compound & space group & case & functional & remark & result \\
\hline
Pb3S2Se & P21/m & - & GGA-PBEsol & - & elastic Debye temperature 221.9 K \\
MoTa$_{3}$ & P$\bar{1}$, triclinic & - & GGA-PBEsol & - & density of states within about 0.4 eV of the Fermi level 1.035 states/eV per atom \\
Ba$_{2}$Mg$_{3}$Pt$_{2}$ & C2/m, monoclinic & (110) surface plane, 8.0 Å thick film & GGA-PBEsol & - & surface energy 0.8 J/m2 \\
InNi$_{4}$U & F$\bar{4}$3m, cubic & Cd$_\text{In}$ center, 1 out of 4 & r²SCAN & doubtful & density of states within about 0.4 eV of the Fermi level 1.014 states/eV per atom; spin polarisation near the Fermi level 32.40 %; net spin moment of the cell 7.475 μB \\